DFT results

compound  symmetry  functional  result
tetragonal CoNi9Sb2  P4/mmm  DFT-r2SCAN  average Bader charge of Co 0.25 e; average Bader charge of Ni -0.10 e; average Bader charge of Sb 0.31 e
orthorhombic Rb2TiVS4  Fddd  r²SCAN+rVV10  net magnetization 0.15 T